DFT results

At the GGA-PBE level, YLuO3 (P-3m1) (remark: doubtful: it includes the strain energy of another functional's geometry) shows a formation energy of -3.45 eV/atom.

According to GGA-PBEsol, PtWSe4 (P3m1) (remark: doubtful: it includes the strain energy of another functional's geometry) has a formation energy of -0.22 eV/atom.

At the MACE-MPA-0 (machine-learned potential) level, HfZrMoN3 (I4mm) shows a formation energy of -1.29 eV/atom.

According to GGA-PBE, Ba2SrSn3O9 (P4/mmm) has a formation energy of -2.16 eV/atom.

At the rev-vdW-DF2 level, GaSbBN3 (P3m1) shows a formation energy of 0.33 eV/atom.

According to PBE+U, Sr2MnVO6 (C2/m) has a formation energy of -2.73 eV/atom.

According to LDA, ScInBN3 (C2/m) has a formation energy of -0.61 eV/atom.

According to GGA-PBEsol, C40 vanadium digermanide has a formation energy of -0.26 eV/atom.